Crystal	Symmetry	Theory	Calculated band gap [eV]
monoclinic Rb3Na2US6	C2/m, no. 12	HSE06	0.2
LaCe2O4Br	P2/m	HSE06	1.9
monoclinic NbI3	C2/c, no. 15	r²SCAN+rVV10	0.3
trigonal Cr2TaO6	P-31m, no. 162	HSE06	0.5